Crystal; Symmetry; Case; Theory; Remark; Result; measured
YIr3; C2/m; (100) surface, 8.6 Å film; DFT-PBEsol; -; computed band gap Eg 0.00 eV; bulk YIr3 (R-3m): band gap = 0 eV (a metal, no gap)
Pd₄HfSc₃; R3̄m, no. 166; -; OFR2; -; D(E) averaged from about 0.4 eV below to about 0.4 eV above EF 0.740 states/eV per atom; -
PtZrSSe₃; Pm, no. 6; freestanding sheet, 2L; r2SCAN+D3(BJ); -; cleavage energy Ecl 0.43 J m⁻²; -
BiPtLa; P6₃mc, no. 186; neutral V_La, relative to the pure elements, supercell of 54 atoms; SG4; doubtful: it includes the strain energy of another functional's geometry; ΔEf 3.76 eV; -